* C2F6S (space group P21/m), at 4 GPa: PET-MAD-S 1.6+D3(BJ) (machine-learned potential) (remark: without LO-TO splitting) highest-frequency Γ mode without LO–TO splitting 1818 1/cm
* InAlBSb3 (space group P3m1): PBEsol (remark: without LO-TO splitting) highest-frequency Γ mode without LO–TO splitting 526 1/cm